{"compound": "NiIr5", "space_group": "Pmmn", "method": "DFT-r2SCAN", "⟨V_Bader⟩(Ni) [Å3]": 9.7, "⟨V_Bader⟩(Ir) [Å3]": 14.5}
{"compound": "C15H17FeI2N2O3", "space_group": "P-1", "method": "r2SCAN+rVV10", "⟨V_Bader⟩(N) [Å3]": 11.2, "⟨V_Bader⟩(H) [Å3]": 6.6, "⟨V_Bader⟩(Fe) [Å3]": 8.0, "⟨V_Bader⟩(C) [Å3]": 10.0, "⟨V_Bader⟩(O) [Å3]": 13.9, "⟨V_Bader⟩(I) [Å3]": 45.8}
{"compound": "V2O2IBr", "space_group": "Pmm2", "method": "r2SCAN+U+rVV10", "⟨V_Bader⟩(V) [Å3]": 9.1, "⟨V_Bader⟩(O) [Å3]": 12.4, "⟨V_Bader⟩(I) [Å3]": 39.4, "⟨V_Bader⟩(Br) [Å3]": 33.6}
{"compound": "Fr3TlAs2", "space_group": "Ibam", "method": "r2SCAN+rVV10", "⟨V_Bader⟩(Fr) [Å3]": 46.1, "⟨V_Bader⟩(Tl) [Å3]": 26.8, "⟨V_Bader⟩(As) [Å3]": 43.2}
{"compound": "Ta3NbFe2", "space_group": "P4/mmm", "method": "DFT-r2SCAN", "⟨V_Bader⟩(Ta) [Å3]": 16.2, "⟨V_Bader⟩(Nb) [Å3]": 16.4, "⟨V_Bader⟩(Fe) [Å3]": 14.6}
{"compound": "RbTl2TaSe4", "space_group": "I-42m", "method": "r2SCAN+rVV10", "⟨V_Bader⟩(Rb) [Å3]": 27.0, "⟨V_Bader⟩(Tl) [Å3]": 31.9, "⟨V_Bader⟩(Ta) [Å3]": 16.1, "⟨V_Bader⟩(Se) [Å3]": 36.8}
{"compound": "Cu3NbTe2S2", "space_group": "Cmm2", "method": "DFT-r2SCAN", "⟨V_Bader⟩(Cu) [Å3]": 15.3, "⟨V_Bader⟩(Nb) [Å3]": 14.3, "⟨V_Bader⟩(Te) [Å3]": 36.7, "⟨V_Bader⟩(S) [Å3]": 27.1}
{"compound": "Ca4CuIn12", "space_group": "Im-3m", "method": "DFT-r2SCAN", "⟨V_Bader⟩(Ca) [Å3]": 15.0, "⟨V_Bader⟩(Cu) [Å3]": 17.3, "⟨V_Bader⟩(In) [Å3]": 29.0}
{"compound": "Sr8RhZn2", "space_group": "C2/m", "method": "r2SCAN+rVV10", "⟨V_Bader⟩(Sr) [Å3]": 40.1, "⟨V_Bader⟩(Rh) [Å3]": 53.2, "⟨V_Bader⟩(Zn) [Å3]": 50.5}
{"compound": "TbNi4As2", "space_group": "P4_2/mnm", "method": "DFT-r2SCAN", "⟨V_Bader⟩(Tb) [Å3]": 15.4, "⟨V_Bader⟩(Ni) [Å3]": 11.9, "⟨V_Bader⟩(As) [Å3]": 17.2}
{"compound": "Ag12Au3In", "space_group": "P4/mmm", "method": "DFT-r2SCAN", "⟨V_Bader⟩(Ag) [Å3]": 16.9, "⟨V_Bader⟩(Au) [Å3]": 20.0, "⟨V_Bader⟩(In) [Å3]": 18.2}
{"compound": "CsAg2CrCl8", "space_group": "P-1", "method": "r2SCAN+U+rVV10", "⟨V_Bader⟩(Cs) [Å3]": 38.0, "⟨V_Bader⟩(Ag) [Å3]": 18.1, "⟨V_Bader⟩(Cr) [Å3]": 9.0, "⟨V_Bader⟩(Cl) [Å3]": 29.0}
{"compound": "Ca2MnGe2", "space_group": "C2/m", "method": "DFT-r2SCAN", "⟨V_Bader⟩(Ca) [Å3]": 14.9, "⟨V_Bader⟩(Mn) [Å3]": 17.8, "⟨V_Bader⟩(Ge) [Å3]": 32.4}
{"compound": "Ta2Fe5GaB2", "space_group": "P4/mbm", "method": "DFT-r2SCAN", "⟨V_Bader⟩(Ta) [Å3]": 12.8, "⟨V_Bader⟩(Fe) [Å3]": 11.1, "⟨V_Bader⟩(Ga) [Å3]": 12.8, "⟨V_Bader⟩(B) [Å3]": 8.3}
{"compound": "Ca2BrCl3", "space_group": "R-3m", "method": "r2SCAN+rVV10", "⟨V_Bader⟩(Ca) [Å3]": 13.4, "⟨V_Bader⟩(Br) [Å3]": 40.0, "⟨V_Bader⟩(Cl) [Å3]": 34.4}
{"compound": "KPu(SO4)2", "space_group": "P-1", "method": "r2SCAN+U", "⟨V_Bader⟩(K) [Å3]": 18.0, "⟨V_Bader⟩(Pu) [Å3]": 18.0, "⟨V_Bader⟩(S) [Å3]": 3.4, "⟨V_Bader⟩(O) [Å3]": 14.4}
{"compound": "Rb5Pu2F12", "space_group": "C2/m", "method": "r2SCAN+U", "⟨V_Bader⟩(Rb) [Å3]": 26.1, "⟨V_Bader⟩(Pu) [Å3]": 16.1, "⟨V_Bader⟩(F) [Å3]": 16.0}
{"compound": "La2Rh3PdIn2", "space_group": "P3m1", "method": "DFT-r2SCAN", "⟨V_Bader⟩(La) [Å3]": 21.4, "⟨V_Bader⟩(Rh) [Å3]": 21.7, "⟨V_Bader⟩(Pd) [Å3]": 21.5, "⟨V_Bader⟩(In) [Å3]": 20.4}
{"compound": "Mg2Zr2Pt3", "space_group": "R3m", "method": "DFT-r2SCAN", "⟨V_Bader⟩(Mg) [Å3]": 5.9, "⟨V_Bader⟩(Zr) [Å3]": 14.4, "⟨V_Bader⟩(Pt) [Å3]": 30.4}
{"compound": "Ba2CuAgP2", "space_group": "P-6m2", "method": "r2SCAN+rVV10", "⟨V_Bader⟩(Ba) [Å3]": 25.9, "⟨V_Bader⟩(Cu) [Å3]": 18.1, "⟨V_Bader⟩(Ag) [Å3]": 21.9, "⟨V_Bader⟩(P) [Å3]": 27.6}
{"compound": "RbTl4Br2Cl3", "space_group": "Immm", "method": "r2SCAN+rVV10", "⟨V_Bader⟩(Rb) [Å3]": 28.1, "⟨V_Bader⟩(Tl) [Å3]": 32.9, "⟨V_Bader⟩(Br) [Å3]": 38.6, "⟨V_Bader⟩(Cl) [Å3]": 35.1}
{"compound": "Pd6In2H", "space_group": "Fm-3m", "method": "DFT-r2SCAN", "⟨V_Bader⟩(Pd) [Å3]": 16.2, "⟨V_Bader⟩(In) [Å3]": 14.8, "⟨V_Bader⟩(H) [Å3]": 2.9}
{"compound": "Cs4ZnBi2", "space_group": "C222_1", "method": "r2SCAN+rVV10", "⟨V_Bader⟩(Cs) [Å3]": 44.5, "⟨V_Bader⟩(Zn) [Å3]": 33.0, "⟨V_Bader⟩(Bi) [Å3]": 64.4}
{"compound": "La3Sc4Ga4", "space_group": "Immm", "method": "DFT-r2SCAN", "⟨V_Bader⟩(La) [Å3]": 26.2, "⟨V_Bader⟩(Sc) [Å3]": 15.0, "⟨V_Bader⟩(Ga) [Å3]": 34.8}